DFT results

Formula	Method	Remark	Energy of oxygen in the adsorbed state [eV]
Cu(111) (T = 400 °C, p = 100 Pa)	RPBE	counted from water less hydrogen	1.04
Os3Ag/Os(0001) (T = 400 °C, p = 100 Pa)	VASP (RPBE)	counted from water less hydrogen	-0.40
Os on Ru(0001) at 35 °C and 10 Pa with +1.6% applied strain	RPBE	counted from water less hydrogen	-0.17
platinum on the (0001) face of ruthenium (temperature 150 °C, pressure 10000 Pa)	RPBE	counted from water less hydrogen	2.26
Cu3Ag/Cu(111), 400 °C, 10000 Pa	our DFT code (PBE)	counted from water less hydrogen	1.08
Pt3Ru/Rh(111) (T = 250 °C, p = 100 Pa)	RPBE	counted from water less hydrogen	1.10
Rh(111) (T = 120 °C, p = 100 Pa)	RPBE	counted from water less hydrogen	0.67
Pt/Ir/Ru(0001) (ε = −1.5%, T = 300 °C, p = 10000 Pa)	RPBE	counted from water less hydrogen	2.29